DFT results

* O vacancy with 2 N in place of 2 O beside it near the interface of amorphous HfO2 on amorphous In2O3, d_int = 5.4 Å (in a-HfO2, from interface #1): r2SCAN meta-GGA (remark: one site in one model; one charge is only metastable; involves a charge at which two N have bonded as N2 or its anion; the defect moves or rebonds away from this site; includes a wider rearrangement of the stack; an unsure charge correction; the same calculation in HSE06 missed its lab check) E(+6/+5) − E_V, with E_V of amorphous In2O3 1.69 eV, E(+6/+4) − E_V, with E_V of amorphous In2O3 1.47 eV, E(+5/+4) − E_V, with E_V of amorphous In2O3 1.25 eV